According to DFT-PBEsol, the Si_Zn defect in chalcopyrite ZnSnAs2 (1 of 10 replaced) (remark: doubtful) has a substitution energy of 1.3 eV. According to r²SCAN+SOC, La2AuAl7 [P4mm] has a DOS within ~0.4 eV of E_F of 0.345 states/eV per atom. According to WC, the (010) surface of Sn2SiGe2 [C2/m] (5.7 Å film) has a DOS within ~0.2 eV of E_F of 0.422 states/eV per atom. At the DFT-r2SCAN level, Cd substituting for In (4-fold site) in MgZnIn4O8 [R3m] (25% Cd) shows a total magnetization of the cell of 1 Bohr magnetons and a largest local magnetic moment (spin contribution) of 0.174 Bohr magnetons.